[MACE-MPA-0 (machine-learned potential)] Ag6Al (R-3, rhombohedral): E_f = -0.04 eV/atom
[DFT (r2SCAN)] BaSr3Pd2Au (R3m): E_f = -0.55 eV/atom
[DFT-LDA] Ag2Ca4GaIn (R-3m, rhombohedral) (remark: doubtful: it includes the strain energy of another functional's geometry): E_f = -0.42 eV/atom
[DFT (PBEsol)] Ti5O (C2/c): E_f = -1.00 eV/atom